1. amorphous SiO_x network with stoichiometry x = 1.5 (represented by Si₄₄O₆₆), reaction Si-Si + NH3 → Si-NH2 + H-Si of one molecule with one Si-Si bond, arithmetic mean across 3 typical bonds: PBE0-D3(BJ) on r2SCAN+rVV10 geometries (remark: barely checked against measurements; the glass is a bond-switching model; probably about 0.2 eV too low, to judge by coupled cluster on molecules; many such bonds gave no path) barrier height ΔE‡ relative to the infinitely separated molecule and glass 2.63 eV